Calculated properties

Task: estimate the r2SCAN ΔSCF result for an O atom (of a hydroxyl; neighbours Ga at 1.91 Å (which has 6 O), Ga at 2.13 Å (4 O), Ga at 2.18 Å (5 O); H at 0.978 Å; 0.98 Å from the defect) at interstitial H (charge -1; as a hydroxyl; nearest metals Ga at 2.2 Å, Ga at 2.3 Å, Ga at 2.3 Å, Ga at 2.6 Å and Ga at 2.7 Å) in non-crystalline In-Ga oxide of metal composition In:Ga = 1:5 (remark: a learned potential made the glass; metals trap two of the electrons, and in HSE06 such forms are almost never as stable as charge +1; includes a lasting rearrangement of the glass; without the cell's charged background, about 0.2 eV higher per unit of positive charge).
Answer: O 1s XPS binding energy shift vs. the mean over O atoms in the defect-free film 0.34 eV

Q: What does HSE06 ΔSCF on r2SCAN geometries give for an O atom (neighbours Ga at 1.89 Å (which has 4 O), Ga at 1.93 Å (4 O), Ga at 1.94 Å (4 O); 2.34 Å from the defect) at an O vacancy (charge 0; the missing O was bonded to 2 In and 2 Ga; nearest metals In at 2.0 Å, Ga at 2.0 Å, Ga at 2.4 Å, In at 2.9 Å and In at 3.4 Å) in non-crystalline In-Ga oxide of metal composition In:Ga = 1:1 (remark: not checked against measurements; a learned potential made the glass)?
A: The O 1s XPS binding energy shift vs. the mean over O atoms in the defect-free film is 0.99 eV.

Task: estimate the HSE06 ΔSCF on r2SCAN+rVV10 geometries result for an O atom (in CHO2; bonded to C; accepting an H bond from O) of reacted HCOOH (split into CHO2 (on La) and H (on O)) on hydroxylated hexagonal La2O3(0001) (10.0 OH/nm²) (coverage 0.83 per nm²) (remark: its lab check passed, but had no case like this; one of several forms of this termination; the surface is metastable, as it has a lower form; the substrate's O line converged slowly; other products may be lower; a little less sure, as it converged slowly).
Answer: binding energy offset of the oxygen 1s photoemission peak from the substrate's own peak 3.07 eV

Q: What does r2SCAN ΔSCF on HSE06 geometries give for an O atom (bonded to 3 Al at 1.73 to 1.86 Å; 3.0 Å from the defect's centre; 2.9 Å into the amorphous Al2O3 from the interface at the Ga face (0001) of GaN) at an O vacancy with added H (charge +1; 0.7 Å into the amorphous Al2O3 from the interface at the Ga face (0001) of GaN) in a stack of Al2O3/GaN(0001) stack (remark: atoms' shifts narrowly missed their lab check; one small model of the interface; the glass has partly ordered)?
A: The defect-induced shift in the O 1s binding energy of the same atom is 0.57 eV.

Q: What does HSE06 ΔSCF on r2SCAN geometries give for a defect pair of interstitial hydrogen and lanthanum at the aluminum position in alpha-alumina (charge +1, atom: O with 1 H at 0.99 Å, 3 Al at 1.93 to 2.15 Å and 1 La at 2.59 Å, 1.0 Å from the defect) (remark: such values missed their lab check)?
A: The ΔBE(O 1s) vs. defect-free bulk is 2.23 eV.

Q: What does r2SCAN ΔSCF give for a defect pair of strontium at the hafnium position and magnesium at the hafnium position in HZO (Pc) (polar orthorhombic phase, Hf and Zr in alternate (001) planes, charge 0, atom: O with 1 O at 1.51 Å, 1 Mg at 1.99 Å, 1 Zr at 2.23 Å and 1 Sr at 2.90 Å, 2.0 Å from the defect) (remark: such values missed their lab check)?
A: The O 1s core-level shift relative to the same site in the perfect crystal is 2.30 eV, the O 1s core-level shift with respect to the site-averaged pristine bulk value is 2.08 eV, the initial-state contribution to the O 1s core-level shift relative to the same site in the perfect crystal is 2.12 eV and the final-state term of the O 1s CLS (referenced to the equivalent site in the defect-free bulk) is 0.18 eV.

Task: estimate the r2SCAN ΔSCF result for an O atom (of a hydroxyl; neighbours Zn at 1.94 Å (which has 4 O), Zn at 2.14 Å (5 O), In at 2.45 Å (4 O); H at 0.977 Å; 0.98 Å from the defect) at interstitial H (charge -1; as a hydroxyl; nearest metals Zn at 2.4 Å, Zn at 2.9 Å, In at 2.9 Å, Zn at 2.9 Å and In at 3.0 Å) in non-crystalline In-Zn oxide of metal composition In:Zn = 1:3 (remark: a learned potential made the glass; it may ionize in a larger cell; metals trap two of the electrons, and in HSE06 such forms are almost never as stable as charge +1; includes a lasting rearrangement of the glass; without the cell's charged background, about 0.2 eV higher per unit of positive charge).
Answer: O 1s XPS binding energy shift vs. the mean over O atoms in the defect-free film 1.23 eV

Task: estimate the r2SCAN ΔSCF result for an O atom (neighbours In at 2.10 Å (which has 5 O), In at 2.22 Å (6 O), In at 2.28 Å (6 O), In at 2.31 Å (5 O); 2.45 Å from the defect) at an O vacancy holding one H (charge +1; as H on metal; the missing O was bonded to 3 In and 1 Zn; nearest metals In at 1.8 Å, In at 2.0 Å, Zn at 2.2 Å, In at 2.4 Å and In at 3.4 Å) in non-crystalline In-Zn oxide of metal composition In:Zn = 5:1 (remark: not checked against measurements; a learned potential made the glass; includes a lasting rearrangement of the glass; without the cell's charged background, about 0.2 eV higher per unit of positive charge).
Answer: O 1s XPS binding energy shift vs. the mean over O atoms in the defect-free film 0.02 eV

Task: estimate the r2SCAN ΔSCF result for a defect pair of interstitial hydrogen and aluminum at the silicon position in zirconium silicate (I4_1/amd) (charge 0, atom: O with 1 H at 0.99 Å, 1 Al at 1.80 Å and 2 Zr at 2.23 to 2.42 Å, 1.0 Å from the defect) (remark: such values missed their lab check).
Answer: ΔBE(O 1s) vs. defect-free bulk 1.75 eV, O 1s BE shift due to initial-state effects, relative to the perfect lattice 1.25 eV and final-state contribution to the O 1s core-level shift relative to the perfect crystal 0.50 eV

Q: What does r2SCAN ΔSCF on HSE06 geometries give for an O atom (bonded to 3 Si at 1.82 to 1.84 Å; 0.3 Å from the defect's centre; 2.5 Å into the 4H-SiC from the interface) at a C vacancy (charge +1; spin moment 1 μB; 2.2 Å into the 4H-SiC from the interface) in a stack of SiO2/4H-SiC(11-20) interface (remark: atoms' shifts narrowly missed their lab check; one small model of the interface; the mean of any spin-split line; atoms move off their sites)?
A: The defect-induced shift in the O 1s binding energy of the same atom is 1.90 eV.

Q: What does r2SCAN ΔSCF on r2SCAN+rVV10 geometries give for an O atom (bonded to C, and to Ga of the surface) of intact adsorbed hexafluoroacetylacetone (enol) on bare GaN(10-10) (coverage 1.01 per nm²) (remark: not checked against measurements; at best metastable, as a reacted form is lower)?
A: The O 1s XPS binding-energy shift relative to O bonded to C in gaseous 1,1,1,5,5,5-hexafluoro-2,4-pentanedione is -1.74 eV, the initial-state part of the O 1s shift (relative to O bonded to C in gaseous Hhfac) is -0.14 eV and the final-state shift ΔEf of the O 1s level relative to O bonded to C in gaseous 1,1,1,5,5,5-hexafluoro-2,4-pentanedione is -1.60 eV.

Q: What does PBEsol ΔSCF on HSE06+D3(BJ) geometries give for an O atom (bonded to 3 Hf at 2.02 to 2.07 Å; 5.0 Å from the defect's centre; 4.8 Å into the amorphous HfO2 from the other interface) at an O vacancy (charge 0; 4.2 Å into the amorphous HfO2 from the interface) in a stack of amorphous HfO2 on monolayer MoS2 (remark: atoms' shifts narrowly missed their lab check; one small model of the interface)?
A: The core-level shift (CLS) of O 1s from its mean binding energy inside the pristine (defect-free) amorphous HfO2 is 0.26 eV, the O 1s ΔBE (initial-state part, ref. mean BE inside a-HfO2 without the defect) is 0.23 eV and the screening contribution to the O 1s binding-energy shift with respect to the average inside the a-HfO2 without the defect is 0.03 eV.